{"formula": "ordered GaTe0.5Se0.5", "case": "neutral vacancy on the Se sublattice in a sheet, 32-atom cell, from the pure elements", "xc": "DFT-PBEsol", "formation energy E_f [eV]": 2.59}
{"formula": "BiGaO3", "sg": "P21/c, monoclinic", "case": "(001) surface, 15.1 Å film", "xc": "mBEEF", "E_vac − E_VBM [eV]": 6.09}
{"formula": "Sn2NiF6", "sg": "P-3", "xc": "SevenNet-0 (machine-learned potential)", "remark": "doubtful: it relaxed to a cell whose proportions differ from the given one's by over 8%", "lowest zone-center optical phonon frequency (negative if imaginary) [cm⁻¹]": 77.15}
{"formula": "MgZnS2", "sg": "Pnma", "case": "(001) surface, 20.6 Å film", "xc": "DFT-HSE06", "surface energy per unit area [J/m^2]": 0.50}
{"formula": "RbZn4P3", "sg": "R-3m, rhombohedral", "case": "neutral O at an interstitial site, 32-atom cell", "xc": "DFT (LDA)", "calculated largest energy gap near the Fermi level [eV]": 0.437, "calculated HOMO-LUMO energy gap ΔEHL [eV]": 0.437}
{"formula": "Nb3Au", "sg": "P4/mmm, tetragonal", "case": "(110) surface, 9.5 Å film", "xc": "optB88-vdW", "vacuum work function [eV]": 4.16}
{"formula": "Cu3Au-type CrPt3", "case": "(311) surface, 4.7 Å film", "xc": "DFT-HSE06", "net magnetic moment μ [μ_B/atom]": 0.77}
{"formula": "NbFeNi2", "sg": "I4/mmm, tetragonal", "case": "(100) surface, 3.6 Å film", "xc": "DFT-PBEsol", "density of states within about 0.2 eV of the Fermi energy [states/eV per atom]": 1.157, "electron spin polarization in an energy window around EF [%]": -4.97, "largest local spin magnetic moment μ_spin [μ_B]": 1.821}
{"formula": "LiCrBr4", "sg": "P2/m, monoclinic", "case": "freestanding sheet, 2 layers", "xc": "DFT-HSE06", "electron effective mass [m_0]": 0.97}
{"formula": "Ba2Sc2O5", "sg": "P4/mmm, tetragonal", "xc": "DSH", "calculated largest energy gap near the Fermi level [eV]": 4.081, "calculated HOMO-LUMO energy gap ΔEHL [eV]": 4.081}
{"formula": "ZrSi2C3", "sg": "Pmm2, orthorhombic", "case": "neutral Zr self-interstitial, 24-atom cell, from the pure elements", "xc": "r²SCAN+rVV10+SOC", "formation energy E_f [eV]": 2.21}
{"formula": "Nb2Pd", "sg": "Fmmm", "case": "(100) surface, 3.6 Å film", "xc": "DFT-PBEsol", "density of states within about 0.2 eV of the Fermi energy [states/eV per atom]": 1.426}